Crystal	Space group	Theory	Result
Zr6NiBi2	P-62m	DFT-LDA	calculated energy gap 0.0 eV
CsLiO8BrCl	R3m	MACE-MPA-0+D3(BJ) (machine-learned potential)	bulk elastic modulus 16 GPa